Calculated properties

SnIn$_6$Pt$_2$Ce [I4/mmm] / r2SCAN+rVV10 / mean atomic volume: 23.1 Å3/atom
diopside (CaMgSi2O6) [C2/c] / HSEsol / ΔH$_f$: -3.13 eV atom⁻¹ [observed: formation enthalpy -3206.2 kJ/mol, or -3.323 eV/atom (diopside, 298 K)]
AgCaF$_4$ (112) [I4/mcm] / r²SCAN / VBM depth below vacuum: 7.24 eV
CaNbO3 [Pnma] / r2SCAN+rVV10 / crystal elongation from the Wulff construction: 1.05 / flatness of the crystal's equilibrium form: 1.03 / proportion of the equilibrium particle surface occupied by the dominant facet type: 22 % / Wulff-averaged surface energy: 1.55 J/m² / 5 nm particle formation energy: -2.969 eV atom⁻¹ / sphericity of the equilibrium crystal shape: 0.96
CoNiSb2 [P-3m1], (01-12) surface / r²SCAN / surface energy σ: 1.14 J/m²
InBiTeO$_6$ [P-31c] / r²SCAN / modulus of elasticity in shear: 62 GPa / E-modulus: 162 GPa
SnVRh$_2$ (111) [I4/mmm] / r²SCAN / surface energy σ: 1.87 J/m²
Hf$_2$CSe MAX phase (0001) / r²SCAN / work function Φ: 5.09 eV
Gd3Ga5O12 [Ia-3d], interstitial F / r²SCAN / relaxation volume of one F interstitial: 9.0 Å3 / change in total magnetic moment of the cell on adding one F atom: 1 Bohr magnetons
delafossite CoCuO$_2$ / r²SCAN / modulus of elasticity in shear: 78 GPa / E-modulus: 207 GPa
Zn$_2$BaSi$_2$O$_7$ (110) [Cmcm] / band alignment (HSE06, as a correction to r2SCAN) (remark: about 0.5 eV less on a face of like energy) / HSE06 barrier min(Φ$_e$, Φ$_h$) for injection from InP at the most stable surface: 1.54 eV
Hf7Pd16PtSn8 [Fm-3m] / r²SCAN / theoretical density: 12.17 g/cm3 / decomposition energy (negative if stable): 110 meV atom⁻¹ / E$_{coh}$: 5.11 eV atom⁻¹ / density of states at the Fermi level: 0.29 per eV per atom